Computed values

## ZnMnTa2O8 [C2, No. 5]
r2SCAN+U results
paramagnetic Curie–Weiss temperature: 19 K

## FeNb2O6 [P42/mnm]
r2SCAN+U results
paramagnetic Curie–Weiss temperature: -6.1 K

## Sr3CoMn2O9 [C2/m]
r²SCAN results
paramagnetic Curie–Weiss temperature: 265 K

## K3VF6 [C2/m]
r2SCAN+U results
paramagnetic Curie–Weiss temperature: 0.041 K
expt.: K3VF6 (phase not stated): Curie-Weiss temperature -14 K